| formula | symmetry | system | method | remark | substitution energy [eV] |
|---|---|---|---|---|---|
| Zn2SiO5 | Imm2 | B substituting for Si, 1 in 4 | GGA-PBEsol | doubtful | 2.9 |
| rock salt NbC | - | cerium at the niobium position, 1 of 16 replaced | r²SCAN | - | 1.7 |